According to hybrid DFT (HSE06), a freestanding sheet of Cr$_{2}$AsPS$_{8}$ has an electron affinity of 5.0 eV.

According to vdW-DF-cx+U, a Sc dopant on a Gd site in GdY$_{5}$ [Amm2] (25% Sc) has a DOS within ~0.4 eV of E$_{F}$ of 1.594 states/eV per atom, a spin polarisation in the vicinity of the Fermi level of -0.20 %, a total magnetic moment per cell of 24.86 μ_B and a largest atomic spin magnetic moment of 7.104 μ_B.

According to DFT-PBEsol, a Sb dopant on a Ge site (next to 2 Ge and 2 Si) in Ge$_{2}$Si$_{3}$ [P$\bar{1}$] (1 in 16) (remark: doubtful: it includes the strain energy of another functional's geometry) has a substitutional energy of 0.8 eV.

According to DFT-PBE, a slab model of the (100) surface of Ti$_{2}$BC (about 9 Å thick (on the ordered crystal's own axes), with Mn for the outermost Ti) has a DOS within ~0.2 eV of E$_{F}$ of 0.700 states/eV per atom.